Computed values

According to r2SCAN, Ga_i in 3C-GaP (net spin 0 μB at charge +1 and 1 μB at charge 0) (remark: one charge is never the lowest (negative U); such energies were too low in their lab check) has a vertical electron photoionization energy of the defect in charge state 0 of 1.08 eV and a vertical emission energy for radiative hole capture at charge state 0 of 0.77 eV.

At the rev-vdW-DF2//r2SCAN+rVV10 level, the reaction O-BMe2* + O3 → O-BMe(OOOMe)* (oxidant's insertion; following O-H* + BMe3 → O-BMe2* + CH4; the grafted B is bonded to one O of the surface) on hydroxylated α-cristobalite SiO2(101) with 4.9 single silanols per nm² (1.63 nm² cell) (remark: not checked against measurements; a barrierless path may exist; a lower path may exist; one determinant describes ozone poorly; other bonds change too) shows an activation energy from the adsorbed state of 0.14 eV, an energy of the transition state above the separated reactants of -0.10 eV, a reverse barrier of 2.91 eV and an overall reaction barrier, maximum energy rise from any state to a subsequent state of 0.14 eV.

According to r2SCAN, an O atom (bonded to 3 In; to 4 In without the defect; 3.45 Å from the defect) at an O vacancy holding one H (charge +1; as H on metal; the missing O was bonded to 2 In and 1 Zn; nearest metals Zn at 1.9 Å, In at 2.2 Å, In at 2.5 Å, Zn at 3.2 Å and In at 3.2 Å) in amorphous In-Zn-O with In:Zn = 5:1 (remark: not checked against measurements; a learned potential made the glass; without the cell's charged background, about 0.2 eV higher per unit of positive charge; with the core hole its sign may differ) has an initial-state O 1s core-level shift (CLS) from the mean O binding energy in the defect-free film of 0.26 eV and an initial-state contribution to the O 1s binding energy shift, referenced to the same atom with no defect present of -0.05 eV.

At the rev-vdW-DF2 level, the reaction AlH3(N(CH3)3)* → AlH3* + N(CH3)3* on Mo(110) precovered with 3.6 N(CH3)2 per nm² (1.12 nm² cell) (remark: this method missed its lab check on clean surfaces' barriers; the layer rearranges into a higher form than its reference, and a lower one may exist; it may split as it lands; no saddle, and the path may rise further) shows an energy barrier of the proposed pathway from the adsorbed reactant of 1.63 eV.

At the rev-vdW-DF2 level, the reaction CH2NH2* → CH2* + NH2* on Al/Cu-terminated θ-CuAl2(101) (remark: this method missed its lab check) shows a transition-state energy relative to the adsorbed reactant of 1.31 eV.

At the LAK on r2SCAN geometries level, In2O3 (cubic, Ia-3) with a substitutional Mo content of 9.5×10²⁰/cm³ (3.12% of In lattice sites) (periodic array of neutral dopants, site beside 6 O, at the undoped r2SCAN lattice, site symmetry -3, no spin-orbit coupling) (remark: not checked against measurements; another form is close in energy, and other methods may prefer it; one dopant per cell can't show mixed charge states; dopant states pin the Fermi level, so the carrier count is an estimate) shows a number of free electrons per dopant atom of 0.12.

According to r2SCAN on HSE06 geometries, Cd on Ga's site next to Cd on Ga's site in wurtzite GaN (space group P63mc) (charge -1, spin 1/2, about Cs symmetry, nucleus: Cd with 4 N at 2.15 to 2.19 Å, part of the defect, 2.19 Å from the atom with the most spin, the higher in isotropic coupling's size of 2 such) has a Voronoi spin population of the atom of 0.032 electrons.

According to ωB97X-D3(BJ), gaseous Si(OMe)3(Me-amd)⁺ (doublet, cation of: (N,N'-dimethylacetamidinato)trimethoxysilane) has a smallest O–Si–O bond angle of 109 deg and a widest angle at silicon between two Si–O bonds of 117 deg.

According to r2SCAN, an O atom (neighbours Ga at 1.94 Å (which has 4 O), Zn at 2.06 Å (4 O), In at 2.20 Å (5 O), In at 2.40 Å (5 O); 2.63 Å from the defect) at an O vacancy (charge +2; the missing O was bonded to 3 In; nearest metals In at 2.2 Å, In at 2.5 Å, In at 3.1 Å, Ga at 3.5 Å and In at 3.5 Å) in amorphous InGaZnO_x (In/Ga/Zn molar ratio 3/1/1) (remark: not checked against measurements; a learned potential made the glass; without the cell's charged background, about 0.2 eV higher per unit of positive charge; with the core hole its sign may differ) has an initial-state O 1s core-level shift (CLS) from the mean O binding energy in the defect-free film of 0.86 eV and an initial-state contribution to the O 1s binding energy shift, referenced to the same atom with no defect present of 0.66 eV.

At the r2SCAN level, a nearest-neighbor Cl_O–H_i pair in cuprite (Cu2O) (charge 0, C1 symmetry) (remark: the structure may be metastable in r2SCAN; may depend on the cell's size and k-points) shows an average distance between the defect H atom and 2 neighboring Cu atoms of 1.573 Å and a net integrated spin magnetization of 0 μ_B.

According to HSE06 ΔSCF on r2SCAN geometries, a nearest-neighbor In_Hf–Sn_Hf pair in m-HfO2 (charge -1, atom: Sn with 7 O at 2.04 to 2.43 Å, part of the defect) (remark: such values missed their lab check, which had only other elements) has a Sn 3d binding energy minus that of tin substituting for hafnium in charge state 0 of -0.24 eV.

At the r2SCAN on HSE06 geometries level, Au on Si's site in 3C-SiC (space group F-43m) (3C polytype, charge -2, spin 1/2, about Cs symmetry, nucleus: C with 4 Si at 1.87 to 1.90 Å, 6.38 Å from the atom with the most spin, mean of 2 alike) shows a Voronoi spin population of the atom of 0.020 electrons.

At the r2SCAN+rVV10 level, the reaction Si-O + HCl → Si-Cl + H-O of one molecule with one Si-O bond in amorphous phase of HfSiO4 (at one 1.65 Å bond picked as typical, with the attacked Si bonded to 4 O, and the leaving O to 1 Si and 2 Hf at angles of 125° and 137° to the bond) (remark: this method missed its lab check on reaction energies; a learned potential made the glass; other bonds change too; the search is unsure in glasses with a metal) shows an overall reaction energy from the free gas molecule and guest-free glass to the product (negative if downhill) of 0.91 eV.

At the ωB97M-V/SMD//B3LYP-D4 with no outer waters level, [WO(H3SiO4)(OH)2(H2O)2] (solvent: water) (distorted octahedral, doublet, ligand bound by 1 O, protonated at O ×3; ligand, in any protonation state: silicate) shows an atomic spin population of tungsten of 0.95.

At the rev-vdW-DF2 level, RuF5 adsorbed on Ru/Si-terminated CsCl-type RuSi(110) precovered with 10.3 H per nm² (0.97 nm² cell) (remark: this method missed its lab check on clean surfaces; the layer rearranges into a higher form than its reference, and a lower one may exist; it may split as it lands; an adsorbed state may be short-lived) shows a ΔE_ads relative to the clean surface (positive = weaker adsorption) of -0.03 eV.

According to RPBE + harmonic transition-state theory on rescaled r2SCAN geometries and vibrations, Cl migration by the interstitial mechanism in MoN (space group Pnma) (at rest Cl takes a site of N and pushes that atom out, in the fastest direction, along [010]) (remark: not checked against measurements; the small cell strains the interstitial, raising its energy; the small cell strains the saddle, raising its energy; an unconverged hop may be higher; a lower path may have been missed; most of the impurity would be trapped at vacancies, so a measured diffusivity would be lower) has a common logarithm of the diffusion constant in m² s⁻¹ at 100 °C of -68.6, a common logarithm of the diffusion constant in m² s⁻¹ at 400 °C of -41.1, a common logarithm of the diffusion constant in m² s⁻¹ at 800 °C of -28.4, an apparent activation energy of the diffusion coefficient at 400 °C of 4.58 eV and a base-10 logarithm of the Arrhenius prefactor for diffusion in m²/s at 400 °C of -6.9.

According to PBEsol, the band of the bend of OH bonded to Ga and In (mixed with the bend of OH bonded to two Zn; the 4th highest in wavenumber of 4 such; 2 modes per cell) at the reacting site before the step O-SiH2(NEt2)* + H2O → O-SiH2(OH)* + HNEt2 (earlier: SiH2(NEt2)2 binds at O-H and loses NEt2 as HNEt2) on a-InGaZnO4 terminated by OH at an areal density of 6.9 nm⁻² (1.2 nm² cell) (remark: such values missed their lab check in r2SCAN+rVV10; one small patch, and a learned potential made the glass) has an intensity-weighted mean harmonic frequency of 787 1/cm.

At the optB86b-vdW level, a bilayer of SnSSe (S-Sn-Se from the bottom) midway between AbC AbC and AbC BcA stacking (sites lettered from the bottom, anions in capitals) (remark: not checked against measurements; sensitive to the choice of valence shells) shows a stacking energy relative to AbC AbC of 29.81 meV per unit cell and a van der Waals gap (distance between facing atomic planes) of 3.132 Å.

According to DD-PBE0 on HSE06 geometries, a nearest-neighbor C_Al–F_O pair in α-Al2O3 (charge +3, spin 1/2, about C1 symmetry, nucleus: C with 3 O at 1.29 to 1.30 Å, part of the defect, 2.85 Å from the atom with the most spin) has a ¹³C isotropic hyperfine parameter a_iso of -0.06 MHz, an axial component b of the carbon-13 hyperfine tensor (A∥ = a + 2b) of 0.85 MHz and a Voronoi spin population of the atom of 0.001 electrons.

At the HSE06 level, a nearest-neighbor Si_B–Si_B pair in BN (space group F-43m) (charge +1, spin 1/2, about C2v symmetry, nucleus: B with 4 N at 1.53 to 1.58 Å, 2.55 Å from the atom with the most spin, mean of 2 alike) (remark: in a test radical the isotropic part was over 25% off the all-electron value) shows a boron-11 hyperfine tensor eigenvalue closest to zero of 6.45 MHz, a ¹¹B principal hyperfine component A2 (intermediate in magnitude) of 6.64 MHz, a boron-11 HFC principal value (largest in magnitude) of 11.1 MHz and a core contribution to A_iso(¹¹B) of 0.80 MHz.

At the r2SCAN level, an ordered substitutional alloy with Se occupying 1/16 of the Ge sites in Ge (space group Fd-3m) (neutral Ge15Se cell of symmetry F-43m, in shear on (111) along [11-2], other stresses relaxed) shows a Ge–Ge distance for the most elongated Ge–Ge neighbor pair under 0% shear strain of 2.455 Å, a Ge–Ge distance for the most elongated Ge–Ge neighbor pair under 1.4% shear strain of 2.458 Å, a Ge–Ge distance for the most elongated Ge–Ge neighbor pair under 3.5% shear strain of 2.466 Å, a Ge–Ge distance for the most elongated Ge–Ge neighbor pair under 7% shear strain of 2.479 Å, a Ge–Ge distance for the most elongated Ge–Ge neighbor pair under 10.5% shear strain of 2.490 Å and a Ge–Ge distance for the most elongated Ge–Ge neighbor pair under 14% shear strain of 2.500 Å.

At the optB88-vdW//rev-vdW-DF2 level, PtF3 adsorbed on Pt(111) (remark: the same calculation in rev-vdW-DF2 missed its lab check) shows an adsorption energy, with more negative values meaning stronger binding of -3.51 eV and a reaction energy of formation from solid platinum, gaseous HF and gaseous H2 of 2.01 eV.

According to HSE06 on r2SCAN geometries, a Ga atom (bonded to 4 O; 2.52 Å from the defect) at an O vacancy (charge +2; the missing O was bonded to 1 In and 2 Ga; nearest metals In at 2.0 Å, Ga at 2.3 Å, Ga at 2.5 Å, Ga at 3.5 Å and Ga at 3.7 Å) in amorphous InGaZnO_x (In/Ga/Zn molar ratio 2/3/1) (remark: such values missed their lab check; a learned potential made the glass; includes a lasting rearrangement of the glass) has a ⁷¹Ga C_Q of 22.3 MHz.

According to r2SCAN, an O atom (bonded to 1 In, 1 Ga and 1 Zn; 3.30 Å from the defect) at an O vacancy (charge 0; the missing O was bonded to 1 In and 2 Ga; nearest metals Ga at 1.8 Å, In at 1.8 Å, Ga at 2.6 Å, Ga at 3.3 Å and Ga at 3.3 Å) in amorphous InGaZnO_x (In/Ga/Zn molar ratio 1/4/1) (remark: such values missed their lab check; a learned potential made the glass) has an electric quadrupole coupling constant C_Q of the O-17 nucleus of 5.18 MHz and a quadrupole asymmetry parameter η of 0.16.

According to ωB97M-V//ωB97X-D3(BJ), the gas-phase protolysis SiH(N(CH3)2)3 + N2H4 → Si(N(CH3)2)3(NHNH2) + H2 has a ΔHr(T = 298 K) of -61.6 kJ/mol, a ΔGr at 1 bar and 100 °C of -43.2 kJ/mol, a ΔGr at 1 bar and 200 °C of -38.7 kJ/mol, a ΔGr at 1 bar and 300 °C of -34.6 kJ/mol and a ΔGr at 1 bar and 400 °C of -30.9 kJ/mol.

At the r2SCAN+rVV10 on r2SCAN geometries level, the recoil ejection of O from the surface of uncovered rutile TiO2(110) surface (kick along the outward normal to the O atom, which has 3 O-Ti bonds to the surface and lies 1.11 Å below the highest atom, 1.15 nm² cell at 0 K) (remark: not checked against measurements) shows a vertical dissociation energy for removing a neutral oxygen atom at fixed geometry of 9.10 eV.

According to r2SCAN, Fe_i migration in Zr (space group P63/mmc) has a transition-state iron magnetic moment of 0 μ_B, a transition-state relaxation volume of 12.5 Å³ and a shortest Fe–Zr separation in the transition-state geometry of 2.26 Å.

At the PBEsol on HSE06 geometries level, a nearest-neighbor Sn_Si–Te_Si pair in diamond cubic Si (charge +1, spin 1/2, about C3v symmetry) (remark: probably depends on the cell's size) shows a summed spin population Σρ(Si) of 0.94 electrons, a summed spin population Σρ(Sn) of 0.04 electrons and a summed spin population Σρ(Te) of 0.02 electrons.

At the rev-vdW-DF2 level, an ordered monolayer of the carboxylic acid C7H5F9O2 (R-COOH → RCOO* + ½ H2, R = 1H,1H,2H,2H-perfluorohexyl) on bare Ta(110) surface (3.72 molecules per nm², 2 per cell) (remark: not checked against measurements) shows a work function of the unfunctionalized surface of 4.99 eV.

According to r2SCAN+rVV10, magnesium-doped Hf0.25Zr0.75O2 in the polar Pca2_1 phase, Mg on 3.12% of cation sites with compensating V_O on 1.56% of O sites (stress-free, one quasi-random Zr24Hf7MgO63 cell) (remark: not checked against measurements) has a direction-averaged optical permittivity of 4.91.

At the LAK on r2SCAN geometries level, an O atom (bonded to 1 In and 2 Ga; 2.91 Å from the defect) at an O vacancy holding one H (charge +1; as H on metal; the missing O was bonded to 2 Ga and 1 Zn; nearest metals Ga at 1.8 Å, Ga at 1.9 Å, Zn at 2.2 Å, Ga at 2.9 Å and Zn at 3.4 Å) in amorphous InGaZnO_x (In/Ga/Zn molar ratio 1/3/2) (remark: such values missed their lab check; a learned potential made the glass) shows an electric quadrupole coupling constant C_Q of the O-17 nucleus of 4.29 MHz.

According to r2SCAN, Au_i in tetragonal O3PbTi (space group P4mm) has a net atomic charge of Au from Bader analysis, defect charge state +3 of 1.02 e and a net atomic charge of Au from Bader analysis, defect charge state +1 of 0.33 e.